Computed values

formula  space group  case  expt.  method  shear modulus [GPa]  Young's modulus [GPa]
Ag2BaHg2O4  No. 125  -  -  r²SCAN  20  54
Sr3Mn2O7  No. 139  -  -  GGA-PBE  82.3  206
Na3BiMg2O6  No. 12  -  -  r²SCAN  69.2  169
Gd3B2N4  No. 71  -  -  r²SCAN  102  254
V2SiB2  No. 187  -  -  r²SCAN  166.3  402
Cs2GeF6  No. 225  -  -  r²SCAN  7  18
Ni2VGa  Fm-3m  -  -  r²SCAN  47  132
Tl2Cu2HfTe4  No. 132  -  -  r²SCAN+rVV10  13  35
YCu2  No. 74  -  -  r²SCAN  19  53
ZnCo2Se4  No. 227  -  -  r²SCAN  50  127
ZrP2  No. 62  -  -  r²SCAN  85  209
SO3  No. 14  -  -  r²SCAN+rVV10  11  28
NaMgAlF6  No. 7  -  -  r²SCAN  49  120
TiSnTe  No. 129  -  -  r²SCAN  53  131
MnP-type IrSi  No. 62  -  -  GGA-PBE  83.7  222
PbSiO3  No. 221  -  PbSiO3 (amorphous): Young's modulus = 44.08 GPa  r²SCAN  133  334
RbMgH3  Pm-3m  -  -  r²SCAN  33.4  77
Ti6SnBi  No. 200  spin polarisation off  -  GGA-PBE  16  46
CsNa3Th2F12  No. 2  -  -  r²SCAN  12.7  33
OsSbTe  No. 14  -  -  r²SCAN  90  220
ScNbBO  No. 59  -  -  GGA-PBE  146  354
NaBa2Ag6  P6/mmm  -  -  r²SCAN  15  40
LaY3  Pm-3m  no spin  -  r²SCAN  14  37
LiSrScTe3  No. 63  -  -  r²SCAN+rVV10  21.5  54.9
Cs2MnVF6  Fm-3m  -  -  r²SCAN+U  36  93
GaAl3O6  No. 146  -  -  r²SCAN  146  367
TiNbOs2  No. 225  -  -  GGA-PBE  99.3  264
Rb3NaBe4As4  Cm  -  -  r²SCAN+rVV10  13.5  33.9
YbZnPb  No. 186  -  -  r²SCAN  33.6  83
ZrCoGa  Pnma  -  -  GGA-PBE  38.1  105
RhZn  No. 221  -  -  GGA-PBE  74  194
ScWC2  No. 141  -  -  GGA-PBE  192.1  465